Simulation summary

According to Boltzmann equation in PET-OMat, on a structure that the potential relaxed and DFT didn't, Mn₃Nb₆O₁₁ in P-3m1, trigonal (temperature: 300, grain: 50) has a mean width of the phonons, as a share of their frequency, at 300 K by the Boltzmann equation in a learned potential of 1.17 %, a share of the lattice thermal conductivity that is tunnelling between modes at 300 K by the Boltzmann equation in a learned potential of 2.61 %, a share of the heat-carrying phonons' scattering that is by four-phonon collisions at 300 K by the Boltzmann equation in a learned potential of 3.2 % and a free path beyond which half of the heat is carried at 300 K by the Boltzmann equation in a learned potential of 87.1 nm. At the Boltzmann equation in PET-MAD, on a structure that the potential relaxed and DFT didn't level, Sr3CaO4 in Pm-3m (temperature: 300, grain: 20) shows a mean width of the phonons, as a share of their frequency, at 300 K by the Boltzmann equation in a learned potential of 22.00 %.